Simulation summary

ordered Ba0.5Sr0.5Zr0.5Ti0.5O3 (Pmmm)
functional: PBEsol+U
remark: doubtful: it includes the strain energy of another functional's geometry
Ba2ZrTiO6–Sr2ZrTiO6 mixing energy (P4/mmm endmembers as reference): 1.992 meV atom⁻¹